1. Hf2SnSSe5 (P3m1), +2.4% uniaxial strain along [11-20]: r2SCAN+D3(BJ) a-axis length 3.763 Å, unit cell dimension c 18.45 Å, crystal density 6.535 g/cm^3, mean NN distance 2.644 Å, minimum first-shell distance around Sn 2.681 Å, longest Sn–X distance (X = first-shell neighbor) 2.712 Å
2. Bi2 Ca1 (Cmcm): DFT (PBEsol) average DOS within approximately ±0.2 eV of the Fermi level 0.375 states/eV per atom
3. Cs2 In1 Sc1 Te4 (C2): DFT (PBEsol) incompressibility 12 GPa
4. Cl6 Na2 Pb1 Sr1 (R3): DD-r2SCANH calculated bandgap 6.99 eV
5. FrCs4HBr4 (I4/m): DFT (r2SCAN) (remark: without LO-TO splitting) highest Γ-point phonon frequency 401 cm⁻¹
6. Hf1 Zr2 (P-6m2): hybrid DFT (HSE06) E_f 0.04 eV atom⁻¹
7. Mo1 O4 Sn1 (I41md): BLYP (remark: not the ground state) total magnetic moment per atom 0.31 μB per atom
8. Cu1 Hf1 Sn1 (P63mc): DFT (r2SCAN) ρ0 × λ (∥ c) 12.22 10⁻¹⁶ Ω m²
9. Mo2 Si3 Ti1 (Amm2), uniaxial [010] strain of +1.5%, laterally clamped: MACE-MPA-0 (machine-learned potential) strain energy per atom 4.281 meV/atom, applied uniaxial stress (σ > 0 for tension) 6.358 GPa
10. Ga3 La1 Zn2 (P6/mmm): OFR2 average DOS within approximately ±0.2 eV of the Fermi level 0.400 states/eV per atom
11. Bi1 In2 Ni4 Sb1 Ti4 (I-4): CHGNet 0.3.0 (machine-learned potential) (remark: without LO-TO splitting) highest Γ-point phonon frequency 215 cm⁻¹
12. As2 Ba3 P1 (P-62m): vdW-DF3-opt1 effective mass of electrons 0.26 m_0
13. Cd1 Hg3 Te4 (R3m), at a pressure of 0.5 GPa: DFT (r2SCAN) (V − V0)/V0 -1.199 %
14. K1 Li1 Mg1 Se2 (I-4m2): DFT (PBEsol) incompressibility 24 GPa
15. CsK3Cl4 (Cmmm), +4.5% biaxial strain in the (010) plane: HLE17 calculated minimum direct band gap 6.330 eV
16. zinc-blende cadmium telluride (F-43m): DFT (PBEsol) calculated bandgap 0.64 eV; vs measured: band gap 1.43 eV (zincblende, 298 K)